- Ti4CoAlN2 in P-6m2, at 4.5 GPa: GGA-PBEsol volume 11.8 Å³ per atom
- Pb2ScAsS6 in Fm-3m, #225: GGA-PBEsol DOS near EF (about ±0.2 eV) 0.551 states/eV per atom